Computed values

Within r2SCAN+rVV10, tetragonal AgI is found to have a theoretical density of 6.27 g/cm3, an energy relative to competing phases of -94 meV atom⁻¹ and a cohesive energy of 2.58 eV per atom. Experiment gives AgI (cubic) a density of 5.67 g/cm³. Experiment gives AgI (phase not stated) a cohesive energy of 2.3 eV per atom.
Within r²SCAN, Ba₄K₂O₁₁W₂ [P1] is found to have a total magnetic moment per atom of 0.00 μB/atom.